Simulation summary

Q: What does HSE06@PBE give for a sheet of SnPtSe2S2 (+3% biaxial strain in its plane)?
A: The ionization potential (IP) is 6.16 eV.

Q: What does PBE give for a sheet of BiSb5Te9 (+1% uniaxial strain along a shortest lattice vector)?
A: The ionization potential (IP) is 5.09 eV.

Task: estimate the LDA result for a sheet of Sn2SSe3 (remark: doubtful).
Answer: ionization potential (IP) 6.13 eV

Q: What does r2SCAN+rVV10 give for a nanosheet of Sn3V2O8?
A: The ionization potential (IP) is 5.92 eV.

Q: What does HSE06 give for a nanosheet of Sc2Te3 (uniaxial ε = +2% along the shortest lattice translation)?
A: The ionization potential (IP) is 5.77 eV.

Task: estimate the PBE result for a nanosheet of SnSe (strained +1.5% along both in-plane axes).
Answer: ionization potential (IP) 4.54 eV

Q: What does LDA give for a nanosheet of BN (strained +1.5% along both in-plane axes)?
A: The ionization potential (IP) is 6.27 eV.

Task: estimate the PBE result for a sheet of InGaSe2 (remark: doubtful).
Answer: ionization potential (IP) 5.89 eV